First-principles data

SCAN+rVV10 gives Nb₃Mo₅ (space group Im3̄m, #229) a volume of 16.2 Å³/atom.

r²SCAN+rVV10 predicts that NbRhNi₂ (space group Pmmn, #59) has a volume of 12.8 Å³/atom.